Relaxed structures from a DFT study of Se on Ge's site at the 90° Shockley partial in Ge (Fd-3m)

They can include metastable forms and reference structures, such as a clean host or a free molecule. Learned potentials proposed many of the starting structures, and made any amorphous part.

The defect in the dipole's cell (Ge575Se), relaxed in r2SCAN:
576
Lattice="19.6782 -19.7375 0.0104 21.9969 19.7375 -0.0297 0 0 16.0607" pbc="T T T"
Ge 20.506 -16.857 0.037
Ge 22.787 -16.022 0.027
Ge 15.726 -13.577 0.031
Ge 22.692 -13.566 0.018
Ge 18.048 -12.748 0.029
Ge 24.97 -12.703 0.01
Ge 11.011 -10.307 0.029
Ge 18.016 -10.277 0.018
Ge 24.935 -10.264 0.003
Ge 13.346 -9.459 0.005
Ge 20.339 -9.455 0.012
Ge 20.369 -6.991 0.008
Ge 15.731 -6.16 0.007
Ge 22.693 -6.166 -0.001
Ge 29.538 -6.239 -0.004
Ge 8.614 -6.146 0.017
Ge 8.531 -3.669 0.007
Ge 15.833 -3.689 0.004
Ge 22.798 -3.703 -0.004
Ge 3.832 -2.877 0.032
Ge 18.205 -2.877 -0.001
Ge 18.522 -0.424 0.006
Ge 7.677 2.916 0.002
Ge 21.152 2.874 -0.005
Ge 14.361 3.023 0.017
Ge 30.624 3.574 0.033
Ge 23.5 3.703 -0.008
Ge 37.821 3.688 0.024
Ge 16.663 3.769 0
Ge 30.654 6.079 0.013
Ge 16.722 6.206 0.001
Ge 23.611 6.165 -0.006
Ge 33.005 6.919 0.01
Ge 19.026 7.015 -0.006
Ge 25.953 6.973 -0.002
Ge 25.984 9.443 -0.001
Ge 19.046 9.465 -0.003
Ge 14.455 10.257 0.012
Ge 21.351 10.285 -0.007
Ge 28.318 10.258 0.012
Ge 14.422 12.691 0.035
Ge 21.316 12.742 -0.005
Ge 28.291 12.736 0.002
Ge 16.706 13.52 -0.015
Ge 23.622 13.565 -0.005
Ge 23.526 16.024 0
Ge 18.904 16.824 0.007
Ge 31.819 -3.076 0.068
Ge 38.302 -0.458 0.064
Ge 3.505 -0.413 0.099
Ge 1.14 0.416 0.06
Ge 7.956 0.448 0.082
Ge 35.496 2.826 0.055
Ge 13.926 0.645 0.276
Ge 32.28 -0.727 0.424
Ge 11.608 0.651 1.312
Se 34.526 -0.621 1.636
Ge 11.046 3.004 1.845
Ge 12.234 -3.579 1.881
Ge 28.809 -0.456 1.931
Ge 24.343 0.406 1.926
Ge 8.718 7.067 1.938
Ge 19.342 -16.016 2.045
Ge 19.237 -13.559 2.034
Ge 26.126 -13.528 2.003
Ge 14.508 -12.801 2.041
Ge 21.538 -12.733 2.024
Ge 14.502 -10.303 2.022
Ge 21.5 -10.276 2.016
Ge 28.374 -10.249 1.977
Ge 16.841 -9.466 2.029
Ge 30.689 -9.495 1.993
Ge 9.841 -9.441 2.034
Ge 23.803 -9.441 2.012
Ge 30.67 -7.076 1.993
Ge 16.874 -6.985 2.026
Ge 23.827 -6.989 2.007
Ge 9.845 -6.93 2.02
Ge 19.218 -6.17 2.018
Ge 26.136 -6.173 1.994
Ge 12.198 -6.085 1.95
Ge 5.036 -3.688 2.045
Ge 19.325 -3.702 2.018
Ge 26.225 -3.719 1.994
Ge 35.151 -3.058 1.957
Ge 21.673 -2.873 2.002
Ge 28.538 -2.92 2.016
Ge 14.678 -2.816 1.989
Ge 21.968 -0.418 1.982
Ge 17.492 0.426 2.034
Ge 4.268 2.886 2.028
Ge 17.72 2.884 2.011
Ge 24.659 2.86 1.986
Ge 27.054 3.641 1.98
Ge 20.041 3.711 2.005
Ge 6.513 3.768 1.988
Ge 13.274 3.901 1.997
Ge 34.168 6.033 2.019
Ge 27.131 6.124 1.992
Ge 20.146 6.17 2.001
Ge 13.3 6.307 2.007
Ge 29.494 6.915 2.035
Ge 15.609 7.041 2.008
Ge 22.467 6.997 2
Ge 29.509 9.421 2.017
Ge 15.61 9.469 2.016
Ge 22.5 9.459 2.003
Ge 17.899 10.294 2.003
Ge 24.823 10.281 2.003
Ge 17.863 12.742 2.002
Ge 24.797 12.748 2.007
Ge 20.156 13.558 2.006
Ge 27.118 13.58 2.009
Ge 20.059 16.005 2.017
Ge 22.337 16.85 2.005
Ge 22.03 19.313 2.025
Ge 17.048 -16.856 2.056
Ge 32.96 -6.272 2.077
Ge 32.869 -3.839 2.117
Ge 7.358 -2.826 2.052
Ge 15.179 -0.384 2.084
Ge 4.679 0.435 2.106
Ge 39.386 0.42 2.067
Ge 31.732 2.737 2.097
Ge 34.195 3.503 2.086
Ge 7.092 -0.355 2.208
Ge 31.127 0.317 2.342
Ge 11.743 -0.356 3.614
Ge 11.131 -2.765 3.915
Ge 35.986 0.323 3.858
Ge 27.671 0.377 3.915
Ge 9.891 3.856 3.866
Ge 9.876 6.28 3.921
Ge 22.795 -16.01 4.045
Ge 15.744 -13.581 4.04
Ge 22.693 -13.559 4.032
Ge 18.058 -12.743 4.04
Ge 24.98 -12.729 4.021
Ge 11.008 -10.307 4.037
Ge 18.027 -10.278 4.031
Ge 24.937 -10.285 4.015
Ge 20.346 -9.456 4.024
Ge 27.229 -9.467 3.994
Ge 13.336 -9.431 4.019
Ge 20.375 -6.995 4.02
Ge 27.228 -7.04 4
Ge 13.351 -6.926 3.993
Ge 29.537 -6.309 4.001
Ge 22.693 -6.164 4.014
Ge 8.684 -6.057 4.038
Ge 15.712 -6.131 4.031
Ge 29.557 -3.905 4.006
Ge 22.796 -3.707 4.006
Ge 36.331 -3.682 4.034
Ge 15.787 -3.648 4.036
Ge 8.672 -3.535 4.032
Ge 3.804 -2.886 4.043
Ge 18.181 -2.862 4.027
Ge 25.117 -2.885 3.997
Ge 25.354 -0.429 3.971
Ge 1.161 0.423 4.043
Ge 20.871 0.42 4.024
Ge 28.168 2.807 4.023
Ge 14.296 2.911 3.981
Ge 21.165 2.875 4.007
Ge 7.626 3.017 4.022
Ge 16.607 3.716 4.013
Ge 23.515 3.701 3.994
Ge 37.824 3.692 4.024
Ge 16.699 6.17 4.013
Ge 23.623 6.168 4.001
Ge 33.002 6.919 4.026
Ge 19.007 6.993 4.007
Ge 25.969 6.979 3.996
Ge 12.164 7.078 4.011
Ge 19.035 9.447 4.005
Ge 12.155 9.498 4.013
Ge 26.003 9.459 4.004
Ge 14.467 10.263 4.026
Ge 21.341 10.273 4.011
Ge 28.343 10.293 4.015
Ge 21.308 12.73 4.015
Ge 28.339 12.79 4.011
Ge 16.708 13.585 3.996
Ge 23.611 13.556 4.012
Ge 23.507 16.014 4.015
Ge 18.932 16.879 4.022
Ge 20.518 -16.851 4.053
Ge 3.486 -0.421 4.055
Ge 18.499 -0.408 4.081
Ge 38.332 -0.406 4.101
Ge 14.038 0.448 4.064
Ge 35.541 2.768 4.064
Ge 30.618 3.554 4.131
Ge 30.65 6.065 4.072
Ge 14.449 12.692 4.055
Ge 31.784 -3.006 4.174
Ge 8.057 0.629 4.311
Ge 31.268 -0.647 4.674
Ge 10.365 0.642 5.351
Ge 28.938 -0.639 5.721
Ge 34.983 -0.394 5.943
Ge 10.926 2.984 5.875
Ge 26.126 -13.51 6.043
Ge 14.558 -12.74 6.042
Ge 21.538 -12.736 6.043
Ge 14.529 -10.263 6.025
Ge 21.496 -10.28 6.035
Ge 28.386 -10.256 5.996
Ge 23.798 -9.454 6.023
Ge 30.686 -9.456 6.029
Ge 9.838 -9.445 6.045
Ge 16.861 -9.445 6.034
Ge 16.89 -6.976 6.027
Ge 23.816 -7.006 6.021
Ge 30.681 -7.035 6.031
Ge 9.844 -6.939 6.042
Ge 19.23 -6.165 6.025
Ge 26.121 -6.201 6.009
Ge 12.192 -6.091 6.017
Ge 26.18 -3.764 6.007
Ge 5.019 -3.71 6.04
Ge 19.338 -3.704 6.021
Ge 12.22 -3.588 5.99
Ge 28.483 -3.014 5.987
Ge 21.684 -2.871 6.015
Ge 35.175 -2.866 6.036
Ge 7.321 -2.823 6.029
Ge 21.981 -0.419 6.023
Ge 24.314 0.425 5.995
Ge 4.275 2.899 6.043
Ge 17.706 2.877 6.023
Ge 24.635 2.877 6.012
Ge 13.236 3.747 5.997
Ge 20.037 3.703 6.012
Ge 27.01 3.685 6.007
Ge 34.327 3.676 6.044
Ge 34.234 6.146 6.033
Ge 13.27 6.193 6.002
Ge 20.143 6.166 6.013
Ge 27.112 6.155 6.015
Ge 8.735 7.049 5.956
Ge 15.575 6.999 6.019
Ge 22.469 6.986 6.01
Ge 29.469 6.956 6.044
Ge 15.594 9.441 6.031
Ge 22.5 9.449 6.015
Ge 29.5 9.446 6.029
Ge 17.89 10.275 6.004
Ge 24.823 10.266 6.014
Ge 17.862 12.726 5.998
Ge 24.791 12.733 6.016
Ge 20.154 13.561 6.021
Ge 27.11 13.561 6.018
Ge 20.065 16.014 6.027
Ge 22.35 16.855 6.029
Ge 17.043 -16.854 6.069
Ge 19.339 -16.018 6.063
Ge 19.236 -13.56 6.05
Ge 32.98 -6.255 6.072
Ge 32.971 -3.834 6.12
Ge 14.632 -2.813 6.069
Ge 6.811 -0.384 6.14
Ge 4.508 0.431 6.09
Ge 17.321 0.432 6.091
Ge 39.486 0.438 6.058
Ge 32.005 2.802 6.124
Ge 6.524 3.793 6.051
Ge 22.129 19.327 6.062
Ge 14.895 -0.345 6.203
Ge 32.675 0.399 6.369
Ge 10.231 -0.389 7.629
Ge 27.932 0.346 7.814
Ge 10.853 -2.802 7.923
Ge 25.51 -0.431 7.937
Ge 9.892 3.842 7.916
Ge 24.98 -12.69 8.042
Ge 18.023 -10.267 8.048
Ge 24.949 -10.248 8.034
Ge 13.345 -9.454 8.033
Ge 20.344 -9.448 8.042
Ge 27.25 -9.431 8.004
Ge 13.377 -6.965 8.008
Ge 20.372 -6.985 8.038
Ge 27.268 -6.991 8.015
Ge 15.73 -6.158 8.037
Ge 22.696 -6.161 8.029
Ge 29.574 -6.189 8.032
Ge 8.613 -6.145 8.048
Ge 36.328 -3.783 8.001
Ge 8.53 -3.668 8.038
Ge 15.832 -3.688 8.034
Ge 22.799 -3.7 8.026
Ge 29.61 -3.744 8.032
Ge 18.203 -2.876 8.029
Ge 25.13 -2.875 8.01
Ge 18.521 -0.423 8.035
Ge 38.361 -0.422 8.031
Ge 20.855 0.423 8.011
Ge 36.051 0.386 7.965
Ge 28.21 2.812 7.972
Ge 7.676 2.916 8.034
Ge 21.151 2.876 8.024
Ge 14.36 3.022 8.045
Ge 30.626 3.586 8.049
Ge 23.499 3.704 8.02
Ge 37.835 3.711 8.05
Ge 16.662 3.77 8.027
Ge 30.652 6.089 8.038
Ge 16.722 6.207 8.027
Ge 23.61 6.166 8.024
Ge 9.867 6.264 7.965
Ge 32.999 6.942 8.03
Ge 12.165 7.038 8.004
Ge 19.025 7.02 8.018
Ge 25.952 6.974 8.026
Ge 25.983 9.444 8.028
Ge 12.16 9.459 8.007
Ge 19.044 9.471 8.019
Ge 14.459 10.258 8.04
Ge 21.352 10.285 8.023
Ge 28.317 10.259 8.039
Ge 21.318 12.74 8.027
Ge 28.291 12.737 8.032
Ge 16.719 13.521 8.008
Ge 23.624 13.564 8.028
Ge 23.529 16.022 8.033
Ge 18.901 16.845 8.027
Ge 20.522 -16.851 8.073
Ge 22.799 -16.013 8.062
Ge 15.74 -13.561 8.059
Ge 22.703 -13.556 8.05
Ge 18.058 -12.734 8.057
Ge 11.008 -10.293 8.058
Ge 31.92 -2.976 8.15
Ge 3.837 -2.878 8.068
Ge 1.196 0.426 8.125
Ge 7.952 0.448 8.117
Ge 35.532 2.823 8.055
Ge 14.435 12.689 8.068
Ge 3.54 -0.412 8.156
Ge 13.926 0.644 8.305
Ge 32.495 -0.632 8.649
Ge 11.608 0.65 9.34
Ge 34.784 -0.625 9.766
Ge 12.234 -3.577 9.912
Ge 28.785 -0.445 9.948
Ge 11.046 3.002 9.875
Ge 26.127 -13.528 10.034
Ge 21.502 -10.274 10.046
Ge 28.376 -10.25 10.007
Ge 30.689 -9.497 10.022
Ge 23.805 -9.439 10.042
Ge 30.68 -7.079 10.022
Ge 23.83 -6.987 10.036
Ge 19.217 -6.169 10.047
Ge 26.139 -6.169 10.022
Ge 12.198 -6.083 9.981
Ge 19.321 -3.7 10.047
Ge 26.229 -3.715 10.019
Ge 35.214 -3.014 10.025
Ge 21.668 -2.872 10.029
Ge 28.54 -2.909 10.044
Ge 14.678 -2.814 10.02
Ge 21.964 -0.417 10.011
Ge 24.337 0.409 9.952
Ge 17.72 2.886 10.041
Ge 24.656 2.862 10.014
Ge 34.174 3.533 10.042
Ge 27.051 3.645 10.006
Ge 20.04 3.714 10.034
Ge 6.516 3.768 10.022
Ge 13.275 3.899 10.027
Ge 27.129 6.127 10.021
Ge 34.16 6.054 10.033
Ge 20.144 6.174 10.03
Ge 13.301 6.304 10.035
Ge 15.611 7.036 10.036
Ge 22.467 6.997 10.031
Ge 8.718 7.066 9.968
Ge 29.507 9.427 10.045
Ge 15.613 9.461 10.042
Ge 22.499 9.459 10.034
Ge 17.903 10.287 10.032
Ge 24.822 10.279 10.035
Ge 17.865 12.73 10.028
Ge 24.797 12.746 10.039
Ge 20.153 13.56 10.035
Ge 27.119 13.578 10.042
Ge 20.053 16.01 10.033
Ge 22.333 16.849 10.037
Ge 17.052 -16.853 10.076
Ge 19.346 -16.014 10.075
Ge 19.237 -13.557 10.062
Ge 14.506 -12.794 10.062
Ge 21.539 -12.731 10.054
Ge 14.501 -10.298 10.051
Ge 16.84 -9.463 10.057
Ge 9.839 -9.436 10.065
Ge 16.873 -6.983 10.056
Ge 9.844 -6.926 10.052
Ge 32.966 -6.285 10.109
Ge 5.038 -3.691 10.079
Ge 7.36 -2.828 10.086
Ge 15.18 -0.383 10.115
Ge 17.493 0.428 10.065
Ge 39.377 0.42 10.067
Ge 31.708 2.765 10.125
Ge 4.273 2.886 10.064
Ge 29.49 6.924 10.06
Ge 22.028 19.313 10.062
Ge 32.953 -3.864 10.153
Ge 4.693 0.436 10.158
Ge 7.101 -0.356 10.252
Ge 31.081 0.356 10.353
Ge 11.745 -0.356 11.645
Ge 11.132 -2.764 11.947
Ge 27.66 0.379 11.944
Ge 35.76 0.356 11.865
Ge 9.893 3.852 11.897
Ge 24.934 -10.288 12.045
Ge 27.226 -9.471 12.022
Ge 13.335 -9.431 12.049
Ge 20.371 -6.999 12.048
Ge 27.224 -7.044 12.028
Ge 13.351 -6.925 12.024
Ge 29.534 -6.315 12.023
Ge 22.689 -6.167 12.041
Ge 29.556 -3.911 12.025
Ge 22.789 -3.709 12.031
Ge 25.108 -2.884 12.018
Ge 25.344 -0.427 11.999
Ge 38.173 -0.438 12.01
Ge 35.487 2.825 12.026
Ge 14.296 2.911 12.011
Ge 21.165 2.877 12.038
Ge 16.608 3.716 12.045
Ge 23.515 3.7 12.025
Ge 37.811 3.683 12.041
Ge 16.699 6.169 12.044
Ge 23.622 6.168 12.032
Ge 9.875 6.275 11.951
Ge 19.008 6.992 12.039
Ge 25.968 6.978 12.028
Ge 12.162 7.069 12.04
Ge 19.035 9.445 12.038
Ge 12.151 9.486 12.041
Ge 26.003 9.458 12.036
Ge 21.34 10.274 12.042
Ge 28.342 10.291 12.047
Ge 21.305 12.731 12.043
Ge 28.34 12.788 12.044
Ge 16.712 13.525 12.044
Ge 23.608 13.555 12.044
Ge 23.504 16.013 12.044
Ge 18.893 16.848 12.04
Ge 20.513 -16.854 12.084
Ge 22.792 -16.013 12.077
Ge 15.727 -13.585 12.066
Ge 22.689 -13.563 12.063
Ge 18.048 -12.752 12.066
Ge 24.976 -12.732 12.051
Ge 11.007 -10.306 12.068
Ge 18.019 -10.285 12.059
Ge 20.34 -9.462 12.053
Ge 8.685 -6.059 12.072
Ge 15.712 -6.13 12.062
Ge 36.324 -3.771 12.055
Ge 15.787 -3.647 12.067
Ge 8.673 -3.537 12.065
Ge 3.802 -2.887 12.076
Ge 18.181 -2.861 12.057
Ge 3.47 -0.423 12.095
Ge 18.5 -0.407 12.113
Ge 1.133 0.419 12.086
Ge 14.039 0.448 12.094
Ge 20.872 0.421 12.056
Ge 28.157 2.811 12.053
Ge 7.629 3.013 12.055
Ge 30.641 6.085 12.101
Ge 32.999 6.92 12.051
Ge 14.465 10.238 12.056
Ge 14.446 12.656 12.079
Ge 31.787 -3.018 12.162
Ge 30.596 3.584 12.152
Ge 8.068 0.628 12.347
Ge 31.21 -0.661 12.626
Ge 10.372 0.643 13.386
Ge 28.918 -0.657 13.746
Ge 10.93 2.985 13.907
Ge 28.379 -10.266 14.024
Ge 23.806 -7.015 14.049
Ge 26.11 -6.211 14.035
Ge 12.193 -6.092 14.048
Ge 26.157 -3.773 14.028
Ge 12.222 -3.588 14.022
Ge 28.455 -3.032 13.997
Ge 21.685 -2.872 14.045
Ge 35.139 -2.925 14.03
Ge 34.84 -0.465 13.959
Ge 24.318 0.423 14.031
Ge 24.635 2.875 14.044
Ge 13.238 3.747 14.029
Ge 20.037 3.703 14.044
Ge 27.009 3.684 14.043
Ge 13.27 6.192 14.033
Ge 20.143 6.166 14.046
Ge 27.112 6.154 14.048
Ge 8.731 7.041 13.985
Ge 22.469 6.986 14.042
Ge 22.499 9.449 14.046
Ge 17.891 10.259 14.048
Ge 24.822 10.265 14.045
Ge 17.862 12.705 14.043
Ge 24.791 12.732 14.046
Ge 20.146 13.559 14.05
Ge 27.11 13.56 14.049
Ge 20.056 16.016 14.047
Ge 17.01 -16.865 14.09
Ge 19.318 -16.035 14.088
Ge 19.219 -13.574 14.079
Ge 26.122 -13.515 14.073
Ge 14.552 -12.748 14.074
Ge 21.524 -12.748 14.072
Ge 14.525 -10.268 14.055
Ge 21.486 -10.29 14.064
Ge 9.84 -9.451 14.079
Ge 16.858 -9.45 14.064
Ge 23.789 -9.463 14.052
Ge 30.678 -9.472 14.055
Ge 30.665 -7.054 14.055
Ge 16.888 -6.98 14.058
Ge 9.846 -6.943 14.075
Ge 32.967 -6.29 14.086
Ge 19.229 -6.168 14.055
Ge 32.931 -3.876 14.12
Ge 5.019 -3.712 14.07
Ge 19.338 -3.705 14.051
Ge 7.32 -2.824 14.06
Ge 14.633 -2.813 14.101
Ge 21.983 -0.419 14.056
Ge 4.509 0.43 14.117
Ge 17.322 0.432 14.123
Ge 39.298 0.403 14.05
Ge 31.97 2.82 14.135
Ge 4.273 2.897 14.072
Ge 17.706 2.877 14.055
Ge 34.308 3.655 14.072
Ge 6.523 3.789 14.081
Ge 34.229 6.135 14.059
Ge 15.576 6.994 14.053
Ge 29.468 6.958 14.082
Ge 15.593 9.434 14.065
Ge 29.5 9.447 14.064
Ge 22.338 16.853 14.056
Ge 22.011 19.317 14.063
Ge 6.812 -0.385 14.169
Ge 14.896 -0.345 14.235
Ge 32.553 0.4 14.315
Ge 10.234 -0.39 15.66
Ge 27.947 0.336 15.854
Ge 35.982 0.379 15.93
Ge 9.893 3.842 15.946
Ge 27.233 -9.455 16.032
Ge 13.377 -6.969 16.039
Ge 27.237 -7.023 16.044
Ge 29.525 -3.811 16.044
Ge 36.321 -3.77 16.001
Ge 25.13 -2.879 16.042
Ge 10.853 -2.803 15.954
Ge 25.519 -0.435 15.973
Ge 20.857 0.421 16.043
Ge 28.209 2.805 16.006
Ge 9.866 6.264 15.995
Ge 12.165 7.038 16.035
Ge 12.156 9.459 16.038
